DFT results

According to r²SCAN+D4, a Sb dopant on a Mg site (Sb_{Mg}) (site 2 of 2) in rhombohedral Mg2 S5 Zn3 (R3m) (1 in 8) has a net spin moment of the cell of 1 μB and a largest spin moment on one atom of 0.234 μB.
According to PBEsol, a neutral vacant Cd site (Va_{Cd}) in wurtzite CdSe (36-atom cell) (remark: doubtful) has a net spin moment of the cell of 0.488 μB and a largest spin moment on one atom of 0.055 μB.
According to PBE+D3(BJ), a Pb dopant on a Ga site (Pb_{Ga}) (site 2 of 3) in trigonal Ga3 In1 Se4 (P3m1) (1 in 12) (remark: doubtful: the moment doesn't fit the electron count, so bands are partly filled on this k-mesh) has a net spin moment of the cell of 0.556 μB and a largest spin moment on one atom of 0.076 μB.
According to PBE, a N dopant on an O site (N_{O}) (site 3 of 3) in tetragonal Ge1 O6 Pb2 Zr1 (I4mm) (8.33% N) has a net spin moment of the cell of 1 μB and a largest spin moment on one atom of 0.863 μB.
According to LDA, a neutral vacant Na site (Va_{Na}) (site 2 of 2) in hexagonal Na1 O1 (P-62m) (36-atom cell) (remark: doubtful: the moment doesn't fit the electron count, so bands are partly filled on this k-mesh) has a net spin moment of the cell of 0.884 μB and a largest spin moment on one atom of 0.072 μB.
At the PBEsol level, a N dopant on an O site (N_{O}) (site 3 of 3) in orthorhombic O5 Ta2 (Cmmm) (under +0.8% of biaxial strain in the (001) plane, 20% N) (remark: doubtful) shows a net spin moment of the cell of 0.143 μB and a largest spin moment on one atom of 0.079 μB.
According to PBEsol, a Mo dopant on a Nb site (Mo_{Nb}) in trigonal LiNbO3 (1 in 8) has a net spin moment of the cell of 0.999 μB.
According to PBE, a P dopant on an O site (P_{O}) (4-fold site) in monoclinic Cu2 Na2 O6 Te1 (C2/m) (1 in 24) has a net spin moment of the cell of 1 μB and a largest spin moment on one atom of 0.556 μB.